DFT results

The (011) surface of CsTbSiS4 in P212121 (ending in S (out of 3 S) over half a plane of Tb, S, Si, 2 S (out of 3 S) and Cs, from the bulk band edges) was studied in r2SCAN+rVV10 (remark: 4f levels left out), where its ionization energy equals 6.05 eV.
Va_In in InGa2As3 in Cc (at the allowed chemical potentials that minimize its formation energy) was studied in r2SCAN+rVV10 with HSE06 band edges, where its energy of formation for net charge +1 with the electron chemical potential at the VBM equals 2.01 eV, its energy of formation for net charge 0 with the electron chemical potential at the VBM equals 2.72 eV, its energy of formation for net charge -1 with the electron chemical potential at the VBM equals 3.49 eV and its energy of formation for net charge -3 with the electron chemical potential at the VBM equals 4.34 eV.
Within r2SCAN with HSE06 band edges, N_Se in defect chalcopyrite ZnAl2Se4 is found to have a PL FWHM (300 K, electron capture, initial charge 0) of 0.43 eV.
Within hybrid DFT (HSE06), the (211) surface of cubic PbTiO3 in Pm-3m (ending in half a plane of O over PbTiO, from the bulk band edges) is found to have an ionization energy of 6.62 eV. As measured, PbTiO3 (P4mm) has an ionisation energy of 6.9 eV (valence band maximum relative to vacuum).